1. Ni/o-Hf0.5Zr0.5O2/Ni stack in short circuit ((001)-oriented Pca2_1 film, (111)-oriented metal), film 8 cation planes thick, ordered alloying, fcc Ni at the film's in-plane lattice constant, sharp monodomain, cubic fluorite reference for P, at the film–Ni interface P points toward: r²SCAN+rVV10 (remark: not checked against measurements) areal density of contacts between hafnium in the film and nickel in the electrode 17.7 per nm², minimum d(Hf–Ni) across the interface (film Hf, electrode Ni) 2.54 Å, avg. contact length, film Hf to electrode Ni 3.05 Å